{"formula": "β-Si3N4(0001) with 6.0 NH2 and 6.0 NH per nm²", "case": "etch step (*N)2(*NH)Si(CH3) + HF(g) → (*N)2SiF(CH3)···*NH2 (HF adding across the Si-N back bond (to *NH)), 1.50 nm² cell", "xc": "r2SCAN+rVV10", "highest occupied orbital energy of the initial slab on the absolute vacuum scale [eV]": -4.31, "slab LUMO energy vs. vacuum before the reaction step [eV]": -0.57, "change Δp in the outward component of the cell's electric dipole moment from the starting surface to the activated complex [e Å]": -0.19}